Calculated properties

layered hexagonal (held flat) GaN with Sc on 33.3% of the cation sites, with the dopants filling whole columns along c, stress-free, Ga32Sc16N48 cell by PBEsol (remark: not checked against measurements) => energy difference from the wurtzite phase, E − E_wurtzite 192.1 meV per formula unit